HfNbS6 in Pm
functional: r2SCAN+D4
volume per atom: 20.0 Å³/atom

NaLi5Sn2 in R-3m
functional: DFT-r2SCAN
lowest plasma energy Ep over electric-field directions: 5.00 eV
solar absorptance αs (flat surface): 39 %
Q_LSP (−ε′/ε″) at 633 nm: 0.93
reflectance at 633 nm: 44 %
polarization contrast in reflectance at 633 nm: 1 points
ratio of the two largest principal plasma energies (smaller/larger): 1

spinel Na2WO4
functional: DFT-HSE06
calculated band gap Eg: 6.82 eV

Co3SiP5 in Pmn2_1
functional: DFT-r2SCAN
remark: the magnetic order is undecided
maximum on-site magnetic moment: 0.50 Bohr magnetons
Js: 0.00 T
magnitude of the spin polarization at the Fermi level: 0.0 %
energetic preference for ferromagnetism over the lowest-lying alternative ordering: -3 meV per magnetic atom

Cs2CuHCl6 in P4_2/mnm
functional: r2SCAN+rVV10
ρ_calc: 3.40 g/cc
energy above the convex hull of competing phases: 11 meV per atom
E_coh per atom: 2.97 eV/atom

AgPbMgF5 in Pm
functional: DFT-r2SCAN
volume per atom: 14.6 Å³/atom

KCuO in Cmcm
functional: DFT-r2SCAN
ΔEf: -1.07 eV/atom

LiBeAs in P4/nmm, temperature: 300, grain: 50
functional: DFT-r2SCAN
lattice thermal conductivity κL in the c direction at 300 K from the phonon BTE with the r2SCAN functional: 4.81 W/m-K
bulk-normalised phonon thermal conductivity κph/κph,bulk at grain size d = 50 nm and T = 300 K (r2SCAN): 60 %

MgCdCl4 in R-3m
functional: optB86b-vdW
ρ_calc: 3.26 g/cc
energy above the convex hull of competing phases: 9 meV per atom

K2LiVO4 in P2_1/m
functional: DFT-r2SCAN
magnetic moment: 0.00 μB per atom

Mg(OH)F in Pnma
functional: r2SCAN+rVV10
ρ_calc: 2.83 g/cc
energy above the convex hull of competing phases: -5 meV per atom
E_coh per atom: 4.63 eV/atom
observed: Mg(OH)F (phase not stated): density = 2.743 g/cm³ (X-ray density, X-ray cell volume)

LiCa2CuSb4 in P-4m2
functional: r2SCAN+rVV10
ρ_calc: 5.49 g/cc
energy above the convex hull of competing phases: 64 meV per atom
DOS at EF: 0.44 per eV per atom